Simulation summary

MoAs (molybdenum arsenide) (P-6m2); DFT-LDA; average DOS within approximately ±0.4 eV of the Fermi level 0.465 states/eV per atom
NbMo$_3$Se$_8$ (niobium molybdenum selenide) (P-6m2); rVV10; average DOS within approximately ±0.4 eV of the Fermi level 0.255 states/eV per atom; shear modulus (VRH average) 27.87 GPa; Young's modulus E in the Hill approximation 70.31 GPa; elastic stiffness c11 152.1 GPa; elastic stiffness c12 43.90 GPa; elastic stiffness c13 14.12 GPa